Sr4IrO6 (R-3c) was studied in DFT-r2SCAN, where its orientation-averaged linear expansion coefficient α(300 K) equals 12.5 ×10⁻⁶ K⁻¹, its average linear thermal expansion coefficient between 300 and 1000 K equals 13.5 ×10⁻⁶ K⁻¹, its direction-averaged linear thermal expansivity at 300 K from a full quasi-harmonic calculation equals 13.3 ×10⁻⁶ K⁻¹, its electronic contribution to the CTE equals -0.1 ×10⁻⁶ K⁻¹, its average Gruneisen parameter at 300 K equals 1.60 and its thermal pressure slope α_V·K_T at 300 K equals 3.8 MPa/K. Within DFT-r2SCAN, FeB-type TiSi is found to have an orientation-averaged linear expansion coefficient α(300 K) of 7.9 ×10⁻⁶ K⁻¹, an average linear thermal expansion coefficient between 300 and 1000 K of 9.1 ×10⁻⁶ K⁻¹, a direction-averaged linear thermal expansivity at 300 K from a full quasi-harmonic calculation of 8.2 ×10⁻⁶ K⁻¹, an electronic contribution to the CTE of 0.1 ×10⁻⁶ K⁻¹, an average Gruneisen parameter at 300 K of 1.51 and a thermal pressure slope α_V·K_T at 300 K of 3.6 MPa/K. Experimentally, it has a linear thermal expansion coefficient of 8.82 10⁻⁶/K (orthorhombic). ScNiGa2 (Cmcm, no. 63) was studied in DFT-r2SCAN, where its orientation-averaged linear expansion coefficient α(300 K) equals 12.4 ×10⁻⁶ K⁻¹, its average linear thermal expansion coefficient between 300 and 1000 K equals 13.0 ×10⁻⁶ K⁻¹, its direction-averaged linear thermal expansivity at 300 K from a full quasi-harmonic calculation equals 13.2 ×10⁻⁶ K⁻¹, its average Gruneisen parameter at 300 K equals 1.69, its thermal pressure slope α_V·K_T at 300 K equals 4.3 MPa/K and its zero-point volume expansion equals 0.51 % of volume. Within DFT-r2SCAN, FeB-type YPt is found to have an orientation-averaged linear expansion coefficient α(300 K) of 10.0 ×10⁻⁶ K⁻¹, an average linear thermal expansion coefficient between 300 and 1000 K of 10.3 ×10⁻⁶ K⁻¹, a direction-averaged linear thermal expansivity at 300 K from a full quasi-harmonic calculation of 10.5 ×10⁻⁶ K⁻¹, an electronic contribution to the CTE of 0.1 ×10⁻⁶ K⁻¹, an average Gruneisen parameter at 300 K of 1.74 and a thermal pressure slope α_V·K_T at 300 K of 3.2 MPa/K. Within DFT-r2SCAN, ScRh3 (Pm-3m) is found to have an orientation-averaged linear expansion coefficient α(300 K) of 9.8 ×10⁻⁶ K⁻¹, an average linear thermal expansion coefficient between 300 and 1000 K of 10.3 ×10⁻⁶ K⁻¹, a direction-averaged linear thermal expansivity at 300 K from a full quasi-harmonic calculation of 10.3 ×10⁻⁶ K⁻¹, an electronic contribution to the CTE of 0.1 ×10⁻⁶ K⁻¹, an average Gruneisen parameter at 300 K of 2.17 and a thermal pressure slope α_V·K_T at 300 K of 5.9 MPa/K. BiSiSe3 (R-3, no. 148) was studied in r²SCAN+rVV10, where its orientation-averaged linear expansion coefficient α(300 K) equals 12.2 ×10⁻⁶ K⁻¹, its direction-averaged linear thermal expansivity at 300 K from a full quasi-harmonic calculation equals 13.6 ×10⁻⁶ K⁻¹, its average Gruneisen parameter at 300 K equals 0.59, its thermal pressure slope α_V·K_T at 300 K equals 0.83 MPa/K, its zero-point volume expansion equals 0.29 % of volume and its equilibrium volume at 300 K equals 27.72 Å³ per atom. Within DFT-r2SCAN, TiSn3O8 (Immm, no. 71) is found to have an orientation-averaged linear expansion coefficient α(300 K) of 4.4 ×10⁻⁶ K⁻¹, an average linear thermal expansion coefficient between 300 and 1000 K of 5.7 ×10⁻⁶ K⁻¹, a direction-averaged linear thermal expansivity at 300 K from a full quasi-harmonic calculation of 4.5 ×10⁻⁶ K⁻¹, an average Gruneisen parameter at 300 K of 1.02, a thermal pressure slope α_V·K_T at 300 K of 2.7 MPa/K and a zero-point volume expansion of 0.63 % of volume.